{"formula": "intermetallic Hf2Ni6Pt (0 1 1) surface", "sg": "C2/m, #12", "case": "spin-paired calculation", "xc": "DFT-r2SCAN", "γ_surf [J m⁻²]": 2.3}